DFT results

DFT (r2SCAN) run on Rh3Pb4Sn3 (Im-3m, no. 229) finished: E_f = -0.16 eV atom⁻¹
DFT (PBEsol) run on Na2Pt3Se (R-3m, no. 166) finished: E_f = -0.31 eV atom⁻¹
r2SCAN+rVV10 run on NaSrPO4 (Pnma, no. 62) finished: E_f = -2.89 eV atom⁻¹
DFT (r2SCAN) run on SnPO3F (Cc) finished: E_f = -2.21 eV atom⁻¹